1. gas-phase reaction CrCl3 → CrCl2 + Cl: a collision-limit estimate on ωB97M(2)//PBE0-D3(BJ) (remark: not checked against measurements) upper limit of log10 k∞ (k∞ in s⁻¹) at 200 °C -15.7, upper limit of log10 k∞ (k∞ in s⁻¹) at 300 °C -10.1, upper limit of log10 k∞ (k∞ in s⁻¹) at 400 °C -6.1